Computed values

## tetragonal Ca2Cu3AgAs4 (calcium copper silver arsenide) (P-4m2)
r2SCAN results
electrons per atom (filled shells, Cu 3d): 9.7
band centre from the Fermi level (filled shells, Cu 3d): -3.22 eV
electrons per atom (filled shells, Ag 4d): 9.8
band centre from the Fermi level (filled shells, Ag 4d): -5.12 eV
electrons per atom (filled shells, As 4s): 1.8
band centre from the Fermi level (filled shells, As 4s): -11.20 eV

## NaSr2SbO (P4/mmm)
r2SCAN+rVV10 results
hole mass (in the ab plane): 0.69 m_e
hole mass (along c): 0.083 m_e

## cubic LaAgAu4 intermetallic (F-43m)
r2SCAN results
elastic constant (C11): 145 GPa
elastic constant (C12): 100 GPa
elastic constant (C44): 19.9 GPa

## tetragonal Ti3MnRu4 intermetallic (P4/mmm)
r2SCAN results
mean Bader basin volume (Ti): 9.0 Å³
mean Bader basin volume (Mn): 10.9 Å³
mean Bader basin volume (Ru): 19.1 Å³

## monoclinic C7H8CdN4O5S (P21)
r2SCAN+rVV10 shifted to the HSE06 gap results
onset of direct absorption at 1 per μm: 5.04 eV
calculated onset above band gap: 0.16 eV
onset of direct absorption at 10 per μm: 5.18 eV
direct absorption at 589 nm: 0.00 per μm
efficiency of an ideal solar cell 0.5 μm thick by direct absorption: 0.0 %

## monoclinic LaMoO4F (C2/m)
r2SCAN results
field gradient Vzz (La): -8.84 ×10²¹ V/m²
field gradient's asymmetry (La): 0.03
quadrupole coupling size (La): 44.0 MHz
highest NQR line (La): 9.43 MHz
field gradient Vzz (Mo): 6.91 ×10²¹ V/m²
field gradient's asymmetry (Mo): 0.41

## tetragonal Li2CuScO4 (lithium copper scandium oxide) (I-4m2)
r2SCAN results
electron effective mass: 0.66 m_e

## orthorhombic La4NiSn3 intermetallic (Pmm2)
r2SCAN results
volume: 30 Å³/atom

## β-Rb2CO3
r2SCAN results
electron density of states mass: 0.58 m_e
effective density of conduction states at 300 K: 1.1e+19 per cm³
distance to the next conduction band: 0.99 eV
hole mass: 6.8 m_e
hole density of states mass: 8.5 m_e
effective density of valence states at 300 K: 6.3e+20 per cm³

## CeTeSe (Immm)
r2SCAN+rVV10 results
energy above hull: 0.0 meV/atom
cohesive energy: 4.94 eV/atom
density: 6.52 g/cm³
formation energy with spin-orbit coupling: -1.751 eV/atom
states at Fermi level with spin-orbit coupling: 0.92 per eV per atom

## monoclinic K2Ce2NpS6 (potassium cerium neptunium sulfide) (C2/m)
r2SCAN+rVV10 results
electron effective mass: 22.00 m_e

## orthorhombic HfTaMo6 intermetallic (Amm2)
r2SCAN results
mean Bader charge (Hf): 1.14 e
mean Bader charge (Ta): 0.53 e
mean Bader charge (Mo): -0.28 e

## monoclinic TlCuTiTe3 (thallium copper titanium telluride) (P21/m)
r2SCAN+rVV10 results
nearest neighbours (Cu–Te): 2.58 Å
nearest neighbours (Ti–Te): 2.68 Å
nearest neighbours (Tl–Te): 3.32 Å

## tetragonal NaSc4F12 (sodium scandium fluoride) (I4/mmm)
r2SCAN results
formation energy: -4.0 eV/atom

## orthorhombic La2CuInSe4 (lanthanum copper indium selenide) (Cmcm)
r2SCAN+rVV10 results
electron mass (along a): 0.38 m_e
electron mass (along b): 0.98 m_e

## triclinic Sr3Ca5Mn3Fe5O24 (P1)
HSE06 results
calculated gap of one spin: 2.07 eV

## monoclinic RbMo2O2F9 (P2/c)
r2SCAN+rVV10 results
mean Bader charge (Rb): 0.94 e
mean Bader charge (Mo): 3.06 e
mean Bader charge (O): -0.69 e
mean Bader charge (F): -0.63 e

## rhombohedral Tl2CdMnCl6 (thallium cadmium manganese chloride) (R-3)
r2SCAN+U+rVV10 results
hole mass (in the ab plane): 0.86 m_e
hole mass (along c): 0.82 m_e

## tetragonal Pd7SnAs2Te2 (I4/mmm)
r2SCAN results
states at the Fermi level per eV per atom of its element (Pd 4d): 0.21
states at the Fermi level per eV per atom of its element (Sn 5s): 0.016
states at the Fermi level per eV per atom of its element (Sn 5p): 0.30
states at the Fermi level per eV per atom of its element (As 4s): 0.038
states at the Fermi level per eV per atom of its element (As 4p): 0.34
states at the Fermi level per eV per atom of its element (Te 5s): 0.016

## hexagonal LaPdZn3 intermetallic (P63/mmc)
r2SCAN results
unscreened plasma energy of free electrons: 3.41 eV
lowest plasmon: 12.15 eV
plasmonic quality −ε1/ε2 at 633 nm: 0.40
sunlight absorbed by an opaque piece: 37 %
daylight through a 10 nm film: 28 %
width of hyperbolic range: 0.00 eV

## triclinic C13H14AgClN2O4S2 (P-1)
r2SCAN+rVV10 results
elastic constant (C45): -0.9 GPa
elastic constant (C46): -2.2 GPa
elastic constant (C56): 2.3 GPa

## C15H13KN2OS2 (P-1)
r2SCAN+rVV10 results
energy above hull: 190 meV/atom
cohesive energy: 4.99 eV/atom
density: 1.54 g/cm³

## monoclinic CaCuSbSe3 (P21/m)
r2SCAN results
field gradient Vzz (Ca): 0.97 ×10²¹ V/m²
field gradient's asymmetry (Ca): 0.01
quadrupole coupling size (Ca): 0.957 MHz
highest NQR line (Ca): 0.205 MHz
field gradient Vzz (Cu): 2.38 ×10²¹ V/m²
field gradient's asymmetry (Cu): 0.16

## BaCo3O6 (C2/m)
r2SCAN+U results
field gradient Vzz (Ba): -27.1 ×10²¹ V/m²
field gradient's asymmetry (Ba): 0.10
quadrupole coupling size (Ba): 155 MHz
highest NQR line (Ba): 77.6 MHz

## monoclinic KCr2Se4 (potassium chromium selenide) (P2/m)
r2SCAN+rVV10 results
nearest neighbours (Cr–Se): 2.50 Å
nearest neighbours (K–Se): 3.26 Å

## trigonal SrLaRh intermetallic (P3m1)
r2SCAN+rVV10 results
mean Bader basin volume (Sr): 28.1 Å³
mean Bader basin volume (La): 39.2 Å³
mean Bader basin volume (Rh): 36.9 Å³

## monoclinic Ca2VN3 (calcium vanadium nitride) (C2/c)
HSE06 results
calculated least direct gap: 2.83 eV
calculated band gap with spin-orbit coupling: 2.74 eV

## orthorhombic SrAu2Bi4 intermetallic (Cmmm)
r2SCAN+rVV10 results
plasma frequency: 4.48 eV
rms Fermi velocity: 7.51 ×10⁵ m/s
resistivity times mean free path: 20.3 ×10⁻¹⁶ Ω m²
lowest plasma frequency: 3.48 eV
highest plasma frequency: 4.98 eV
resistivity times mean free path along best axis: 17.1 ×10⁻¹⁶ Ω m²

## triclinic C3H12NNaO8P2 (P-1)
HSE06 results
calculated band gap: 6.7 eV

## monoclinic K3AcSb2Se6 (C2/m)
r2SCAN+rVV10 results
mean Bader basin volume (K): 21.8 Å³
mean Bader basin volume (Ac): 25.8 Å³
mean Bader basin volume (Sb): 22.9 Å³
mean Bader basin volume (Se): 38.3 Å³

## monoclinic Ca5Ag2N2 (calcium silver nitride) (C2/m)
r2SCAN+rVV10 results
colour CIELAB (L*): 73
colour CIELAB (a*): -3
colour CIELAB (b*): 1
colour CIELAB (C*): 3

## MnRhPt3 (Cmcm)
r2SCAN results
sizes of spin moments (with spin-orbit coupling, Mn): 3.96 μB
sizes of spin moments (with spin-orbit coupling, Rh): 0.55 μB